Simulation summary

When interstitial B at the coincidence interface of Al-terminated θ-CuAl2(001) with Ti(0001) (lowest-energy interstitial site, 1 solute atom per 1.08 nm², 3:15 surface-cell match, 15° rotation, Ti strains of 0.1% and -3.6%) is calculated with r²SCAN (remark: not checked against measurements; an idealized interface, with no sites tried inside the Ti; the partner has distorted; may depend strongly on the coverage; the host has moments that may be an artifact; the interface was relaxed in a higher electronic state), the segregation energy from an interstitial site in bulk CuAl2 (negative if bound) is -2.21 eV.